Computed values

* monoclinic HfO₂(001)/amorphous SiO₂ stack, O atom (bonded to 2 Si at 1.62 to 1.64 Å with an angle of 146°; 1.8 Å from the defect's centre; 2.6 Å into the amorphous SiO2 from the interface) at interstitial H (charge +1; 1.7 Å into the amorphous SiO2 from the interface) in a stack: HSE06 ΔSCF (remark: atoms' shifts narrowly missed their lab check; one small model of the interface) O 1s core-level shift relative to the same atom in the defect-free structure 0.84 eV
* amorphous In-Zn oxide (In:Zn = 1:5), O atom (of a hydroxyl; neighbours Zn at 2.07 Å (which has 4 O), In at 2.15 Å (5 O), In at 2.35 Å (6 O); H at 0.995 Å; 0.99 Å from the defect) at an O vacancy holding two H (charge +2; as one H on metal and a hydroxyl; the missing O was bonded to 2 In and 2 Zn; nearest metals Zn at 1.8 Å, In at 2.4 Å, In at 2.4 Å, Zn at 2.8 Å and Zn at 3.6 Å): LAK ΔSCF on r2SCAN geometries (remark: a learned potential made the glass; without the cell's charged background, about 0.2 eV higher per unit of positive charge) ΔE_B(O 1s) with respect to the pristine-film O average 2.13 eV
* amorphous Ga-Zn oxide (Ga:Zn = 1:2), O atom (neighbours Ga at 1.84 Å (which has 4 O), Zn at 1.91 Å (3 O), Zn at 1.92 Å (4 O); 3.41 Å from the defect) at an O vacancy (charge +2; the missing O was bonded to 1 Ga and 3 Zn; nearest metals Zn at 2.3 Å, Zn at 2.8 Å, Zn at 3.3 Å, Zn at 3.3 Å and Zn at 3.6 Å): r2SCAN ΔSCF (remark: not checked against measurements; a learned potential made the glass; includes a lasting rearrangement of the glass; without the cell's charged background, about 0.2 eV higher per unit of positive charge) ΔE_B(O 1s) with respect to the pristine-film O average 0.27 eV
* Al₂O₃ layer on the (0001) surface of Al₀.₂₅Ga₀.₇₅N, O atom (bonded to 2 Al at 1.77 Å and 1 Ga at 2.01 Å; 2.3 Å from the defect's centre; 0.9 Å into the amorphous Al2O3 from the interface at the Ga face (0001) of Al0.25Ga0.75N) at interstitial H (charge -1; 0.3 Å into the amorphous Al2O3 from the interface at the Ga face (0001) of Al0.25Ga0.75N) in a stack: PBEsol ΔSCF on HSE06 geometries (remark: atoms' shifts narrowly missed their lab check; one small model of the interface; the glass has partly ordered) O 1s core-level shift relative to the same atom in the defect-free structure -1.02 eV, initial-state component of the O 1s CLS vs. the same atom in the defect-free cell -1.11 eV, final-state contribution to the O 1s core-level shift relative to the same atom without the defect 0.09 eV
* amorphous In-Zn mixed oxide with a molar In-to-Zn ratio of 1:3, O atom (neighbours Zn at 1.93 Å (which has 4 O), Zn at 1.97 Å (4 O), In at 2.15 Å (5 O), In at 2.24 Å (6 O)), defect-free, quenched sample 6: LAK ΔSCF on r2SCAN geometries (remark: not checked against measurements; a learned potential made the glass) ΔE_B(O 1s) with respect to the pristine-film O average 0.61 eV
* SiO₂ (amorphous, 4.1 surface F per nm²), O atom (bonded to H and P; donating an H bond to F) of intact adsorbed BuPO3H2, coverage 0.69 per nm²: PBEsol ΔSCF on r2SCAN+rVV10 geometries (remark: not checked against measurements; one small patch, and a learned potential made the glass; the surface is metastable, as it has a lower form) core-level O 1s binding-energy shift (relative to O bonded to H and P in gaseous BuPO3H2) 0.85 eV
* HfO₂/Si(001) stack, O atom (bonded to 1 Si at 1.59 Å and 1 Hf at 2.08 Å with an angle of 143°; 3.4 Å from the defect's centre; 1.0 Å into the amorphous HfO2 from the interface) at a Si dangling bond (backed by two Si and one O) with P in place of the Si (charge -2; 0.4 Å into the Si from the interface) in a stack: PBEsol ΔSCF on HSE06 geometries (remark: atoms' shifts narrowly missed their lab check; one small model of the interface; includes a wider rearrangement of the stack) O 1s CLS vs. mean BE inside defect-free a-HfO₂ -0.86 eV, initial-state component of the O 1s binding-energy shift, referenced to the average peak position inside the pristine a-HfO₂ -0.85 eV, screening contribution to the O 1s binding-energy shift with respect to the average inside the a-HfO₂ without the defect -0.01 eV
* amorphous In-Ga oxide (In:Ga = 1:5), O atom (of a hydroxyl; neighbours Ga at 1.99 Å (which has 5 O), Ga at 1.99 Å (4 O), Ga at 2.03 Å (5 O); H at 0.998 Å; 1.0 Å from the defect) at an O vacancy with two H 4.2 and 7.2 Å away (charge +2; as one H on metal and a hydroxyl; the missing O was bonded to 3 Ga; the metals nearest to the vacant site are Ga at 1.9 Å, Ga at 2.2 Å, Ga at 2.3 Å, Ga at 3.0 Å and Ga at 3.0 Å): r2SCAN ΔSCF (remark: a learned potential made the glass; without the cell's charged background, about 0.2 eV higher per unit of positive charge) ΔE_B(O 1s) with respect to the pristine-film O average 2.06 eV
* aminated m-HfO₂(001) with 3.8 bridging NH₂/nm² and 3.8 bridging OH/nm², O atom (bonded to H and O; accepting an H bond from N, donating an H bond to O) of intact adsorbed H2O2, coverage 0.95 per nm²: HSE06 ΔSCF on r2SCAN+rVV10 geometries (remark: not checked against measurements; the surface is metastable, as it has a lower form; less sure, as electrons probably drifted into a level that the hole pulls down) O 1s core-level shift with respect to O bound to H and another O in gaseous H₂O₂ -2.94 eV
* bare, unpassivated (110) GaAs, O atom (bonded to H and O, and to Ga of the surface) of intact adsorbed H2O2, coverage 0.74 per nm²: r2SCAN ΔSCF on r2SCAN+rVV10 geometries (remark: not checked against measurements; at best metastable, as a reacted form is lower; less sure, as electrons probably drifted into a level that the hole pulls down) O 1s core-level shift with respect to O bound to H and another O in gaseous H₂O₂ -2.06 eV, final-state contribution to the O 1s core-level shift vs. gas-phase H₂O₂ O bonded to H and O -3.71 eV
* ordered Hf₀.₅Zr₀.₅O₂ [Pc, no. 7], N-Sr pair (N_O–Sr_Hf), polar orthorhombic phase, Hf and Zr in alternate (001) planes, charge +1, on the O site with 2 Hf at 2.04 to 2.13 Å and 1 Zr at 2.17 Å, atom: O with 1 N at 1.46 Å, 1 Hf at 2.10 Å, 1 Zr at 2.31 Å and 1 Sr at 2.49 Å, 1.5 Å from the defect: r2SCAN ΔSCF (remark: such values missed their lab check) O 1s BE shift referenced to the same crystallographic site in the pristine host 2.41 eV, O 1s core-level binding energy shift relative to the average over O sites in the perfect crystal 2.19 eV, initial-state term of ΔE_B(O 1s) (defective minus perfect crystal, same site) 2.26 eV, ΔE_B(O 1s) due to final-state effects (vs. the same site in the pristine host) 0.15 eV
* p(2×2)-O/Ir(111) (0.25 ML, fcc hollow), O atom (in C3CoNO4; bonded to C; O-C 1.17 Å) of reacted Co(CO)3(NO) (split into C2CoNO3 (on Ir) and CO (on Ir and O)), coverage 0.98 per nm²: RPBE ΔSCF on r2SCAN+rVV10 geometries (remark: not checked against measurements; other products may be lower) O 1s BE shift (after adding the work function of the surface without adsorbates, reference: O attached to C in Co(CO)₃(NO) vapor) -3.38 eV